Calculated properties

Task: estimate the N12 result for Ga$_2$Al$_3$SbP$_4$ (Cm, No. 8).
Answer: energy of mixing ΔE$_{mix}$ (reference states: Ga$_2$Al$_3$Sb$_5$ and Ga$_2$Al$_3$P$_5$, both in space group Cm) 26.31 meV per atom